Task: estimate the r²SCAN+rVV10 result for the reaction InCH3(g) + H* → InH(CH3)* (insertion in a surface bond) at a surface P atom on H-covered InP(001)-2×2 (one H on each dimer, 1.39 nm² cell).
Answer: interatomic distance of the newly created In-P bond in the reaction product 2.66 Å and interatomic distance of the newly created In-H bond in the reaction product 1.71 Å